{"formula": "Sm3Cu4Sn4(011) slab", "sg": "#71", "case": "slab: large", "xc": "RPBE", "RPBE-calculated hydrogen adsorption energy ΔE_H* [eV]": -0.05, "RPBE-calculated oxygen adsorption energy ΔE_O* [eV]": -0.67, "ΔE_H* − ΔE_O* (RPBE) [eV]": 0.62}
{"formula": "Ag3Sn4Se8", "sg": "C2/m", "xc": "r2SCAN+rVV10", "E_form [eV per atom]": -0.34}
{"formula": "PbZrO4", "sg": "I41/a", "xc": "an optimally tuned hybrid (PBE-based, with a spin-orbit correction)", "theoretical difference between the minimum direct gap and the fundamental gap with the optimally tuned hybrid functional [eV]": 0.00}
{"formula": "scheelite-type NaTcO4", "sg": "#88", "case": "atoms: as cut, against: water", "xc": "G0W0 from r2SCAN", "theoretical Eg^G₀W₀ [eV]": 5.31}
{"formula": "Y3FeGe3(20-1) slab", "sg": "#12", "xc": "DFT-r2SCAN", "adsorption energy of intact NH3 (r²SCAN) [eV]": -0.99}
{"formula": "1T-RhTe2", "sg": "#164", "xc": "r2SCAN+rVV10", "theoretical band-gap energy [eV]": 0.00, "lab value": "RhTe2 (phase not stated): band gap 0 eV (a metal, no gap)"}
{"formula": "Ag2HgSiTe4", "sg": "#121", "xc": "DFT-HSE06", "theoretical band-gap energy [eV]": 0.68}
{"formula": "Ag5Hg4P8Cl5", "sg": "C2/m", "case": "(001) surface", "xc": "DFT-r2SCAN", "ionization energy [eV]": 6.27}
{"formula": "Sr2Pd5As3", "sg": "#72", "xc": "DFT-r2SCAN", "magnetic moment [μ_B/atom]": 0.00}
{"formula": "ScSbO4", "sg": "Cmmm", "xc": "DFT-r2SCAN", "calculated density [g/cm3]": 5.39, "decomposition energy ΔEd (compound minus competing phases) [meV per atom]": -82}
{"formula": "ZrNbO4F(100) slab", "sg": "#17", "xc": "DFT-r2SCAN", "specific surface energy [J/m^2]": 0.72}
{"formula": "Nb4Au", "sg": "Fmmm", "case": "(115) surface", "xc": "DFT-r2SCAN", "work function [eV]": 4.50}
{"formula": "LiNbTeO6", "sg": "#146", "xc": "HSE06 with spin-orbit coupling", "HSE06 direct–fundamental gap difference including SOC [eV]": 0.33, "spin–orbit lowering of the HSE06 gap Eg [eV]": 0.00}
{"formula": "triclinic ZnMoO4", "xc": "DFT-r2SCAN", "static εr": 8.5, "lab value": "static permittivity 8.67 (ceramic, microwave frequency)"}
{"formula": "Ga4Al2O9", "sg": "#165", "xc": "DFT-HSE06", "theoretical direct band gap [eV]": 5.77}
{"formula": "Zr2CdIn", "sg": "#123", "xc": "DFT-r2SCAN", "average volume per atom [Å³ per atom]": 21.7}
{"formula": "MnIn8V7O32", "sg": "#42", "xc": "DFT-r2SCAN", "bulk elastic modulus [GPa]": 87}
{"formula": "Sc2BiSe", "sg": "#166", "xc": "DFT-r2SCAN", "bulk elastic modulus [GPa]": 73}
{"formula": "Na2AuBi", "sg": "#63", "xc": "DFT-r2SCAN", "E_form [eV per atom]": -0.46}
{"formula": "Tl2PbSb(120) slab", "sg": "#57", "xc": "r2SCAN+rVV10", "specific surface energy [J/m^2]": 0.43}
{"formula": "Cr9CoB6", "sg": "#87", "xc": "DFT-PBEsol", "shear modulus G [GPa]": 192, "modulus of elasticity in tension [GPa]": 480}
{"formula": "Bi2O2(SO4)", "sg": "C2/c", "case": "(10-1) surface", "xc": "DFT-r2SCAN", "ionization energy [eV]": 6.13}
{"formula": "SmFe2B6", "sg": "#71", "xc": "DFT-r2SCAN", "remark": "4f moments left out", "maximum local magnetic moment [Bohr magnetons]": 1.64, "Js [T]": 0.00, "abs(P(EF)) [%]": 0.00, "ferromagnetic stabilization energy relative to the lowest competing magnetic order [meV per magnetic atom]": -39}
{"formula": "ScInF6", "sg": "#148", "case": "start: r²SCAN", "xc": "GW (G0W0 from r2SCAN)", "theoretical band-gap energy [eV]": 10.52}